Simulation summary

Formula	Theory	Remark	Electronic dielectric constant	Static dielectric constant
glassy 84TiO2·16TeO2	r2SCAN+rVV10	a learned potential made the glass	5.37	27.7
glassy Si0.93Zr0.07O0.58N0.947	r2SCAN+rVV10	a learned potential made the glass	3.60	7.74
glassy 29.9Al2O3·49.4SiO2·20.8HfO2	r2SCAN+rVV10	a learned potential made the glass	2.77	8.21
glassy 51.9TiO2·37.6ZnO·10.5Nb2O5	r2SCAN+rVV10	a learned potential made the glass	5.01	26.8
glassy 48.2BaO·20.5B2O3·31.3SiO2	r2SCAN+rVV10	a learned potential made the glass	2.73	9.49
glassy Si0.7Ca0.24Ba0.06O0.406N0.863	r2SCAN+rVV10	a learned potential made the glass	3.63	11.0
glassy Ge44Si21Te23Se12	r2SCAN+rVV10	a learned potential made the glass	15.4	21.2
glassy 46.3ZrO2·28.2TiO2·13La2O3·12.4SrO	r2SCAN+rVV10	a learned potential made the glass	4.40	22.0
glassy 79.8HfO2·6.7Ta2O5·5.6Al2O3·7.9ZrO2	r2SCAN+rVV10	a learned potential made the glass	4.29	19.6
glassy 56SiO2·36GeO2·8CaO	r2SCAN+rVV10	a learned potential made the glass	2.43	5.46
amorphous Si85Mg15 oxynitride with 50% N	r2SCAN+rVV10	a learned potential made the glass	3.13	7.25
glassy 52.7B2O3·47.3CaO	r2SCAN+rVV10	a learned potential made the glass	2.62	7.34
amorphous Pb45Nb27Hf20Bi8 oxide	r2SCAN+rVV10	a learned potential made the glass	4.90	26.4
glassy 68.4ZnO·26.3GeO2·5.3Ga2O3	r2SCAN+rVV10	a learned potential made the glass	3.68	11.3
glassy 55HfO2·45TiO2	r2SCAN+rVV10	a learned potential made the glass	4.84	24.1
amorphous Ga32In24Sn24Zn20 oxide	r2SCAN+rVV10	a learned potential made the glass	4.12	14.3
amorphous Sn70Mg30 oxide	r2SCAN+rVV10	a learned potential made the glass	3.94	14.1
glassy 54.2ZnO·20.5In2O3·25.3SnO2	r2SCAN+rVV10	a learned potential made the glass	4.43	15.9
glassy 35.1Ga2O3·37.8GeO2·27SiO2	r2SCAN+rVV10	a learned potential made the glass	2.97	8.57
glassy 39.9Al2O3·60.1CaO	r2SCAN+rVV10	a learned potential made the glass	2.87	9.96
glassy Ge26Si7Te67	r2SCAN+rVV10	a learned potential made the glass	13.7	23.1
amorphous Zn65Zr28Ga7 oxide	r2SCAN+rVV10	a learned potential made the glass	4.27	17.6
glassy Ge30Si28Se42	r2SCAN+rVV10	a learned potential made the glass	10.2	14.0
amorphous Zn41In28Sn24W7 oxide	r2SCAN+rVV10	a learned potential made the glass	4.28	16.2
amorphous Al56Hf29La15 oxynitride with 13% N	r2SCAN+rVV10	a learned potential made the glass	3.79	15.4
glassy 59Al2O3·41La2O3	r2SCAN+rVV10	a learned potential made the glass	3.40	14.6
glassy Si0.9Mg0.1O1.478N0.281	r2SCAN+rVV10	a learned potential made the glass	2.55	5.40
amorphous Si72Ca17Y11 oxynitride with 39% N	r2SCAN+rVV10	a learned potential made the glass	3.23	9.01
amorphous Si93Mg7 oxynitride with 82% N	r2SCAN+rVV10	a learned potential made the glass	3.77	8.31
glassy 26.5La2O3·25Al2O3·48.5HfO2	r2SCAN+rVV10	a learned potential made the glass	3.79	18.5
glassy 37.2Al2O3·54SiO2·8.8P2O5	r2SCAN+rVV10	a learned potential made the glass	2.41	5.53
glassy 65.3Al2O3·34.7ZrO2	r2SCAN+rVV10	a learned potential made the glass	3.29	12.9